According to transition-state theory on rev-vdW-DF2 on r²SCAN+rVV10 geometries, one Cl2 molecule in borophosphosilicate glass with three B and two P to 14 Si (modelled as Si28B6P4O75) (remark: not checked against measurements; the glass is a bond-switching model; uncertain by an order of magnitude or more; a real film may be far more permeable; in some cells a lower path may be missing) has a log10 of the permeability in mol/(m s Pa) (dilute gas, 200 °C, median over 5 cells) of -31.3, a log10 of the permeability in mol/(m s Pa) (dilute gas, 400 °C, median over 5 cells) of -26.7 and a log10 of the permeability in mol/(m s Pa) (dilute gas, 900 °C, median over 5 cells) of -22.0.